First-principles data

With WC, we obtain for MgCdCu3Sn (P63mc) a mean atomic volume of 15.9 Å3/atom.

With PBEsol, we obtain for Co5Al4Ge (P4/mmm) (NM calculation) a unit cell dimension a of 2.849 Å, a c-axis lattice parameter of 13.97 Å, a density of 6.957 g cm⁻³ and a mean nearest-neighbour distance of 2.436 Å.